{"compound": "bare (111)-oriented platinum surface", "system": "surface Pt atom (bonded to 9 Pt, and to Si of the adsorbate; 0.2 Å above the adsorbate-free surface's top heavy atom) beside the adsorbed product of the step SiH2Cl2 → SiH2Cl* + Cl*, 0.94 nm⁻² coverage", "method": "PBEsol ΔSCF on r²SCAN+rVV10 geometries", "remark": "its lab check passed, but had no case like this; the program warned about the relaxation's electronic state; the product may have lower forms", "binding energy of the Pt 4f7/2 photoemission line (zero at the Fermi level, calibrated using one measured line) [eV]": 71.59, "platinum 4f7/2 core-electron binding energy shift (ΔCEBE) from the same level in the substrate [eV]": 0.52}